First-principles data

With r2SCAN meta-GGA, we obtain for ScPdIn2 (space group I4/mmm) a free-carrier plasma frequency of 4.65 eV, a √⟨v_F²⟩ of 5.22 ×10⁵ m/s, a ρ_0λ product of 12.8 ×10⁻¹⁶ Ω m², a lowest Drude plasma frequency of 4.57 eV, a largest principal value of ω_p of 4.79 eV and a ρλ along the most favorable axis of 12.8 ×10⁻¹⁶ Ω m².